Formula & System & Functional & Remark & q$_{B}$(reacting O, TS) from Bader charge analysis [e] & q$_{B}$(reacting I, TS) from Bader charge analysis [e] \\
\hline
amorphous SiO2 with 4.1 OH per nm² & reaction O-[C3H9Si]* + SiH2I2 → O-SiH2I* + [C3H9Si]I at a full inhibitor layer of (dimethylamino)trimethylsilane (bound by SiMe3(NMe2) + H* → SiC3H9* + C2H7N; 2.8 per nm²), 1.45 nm² cell & r2SCAN+rVV10 & one patch of a glass that a learned potential made; the slab has a lower form & -1.66 & -0.49 \\